When Ga4NSbPAs (space group I-4, No. 82) is calculated with MS-B86bl, the mixing enthalpy with respect to I-42m Ga4NP2As and I-42m Ga4NSb2As is 15.16 meV/atom.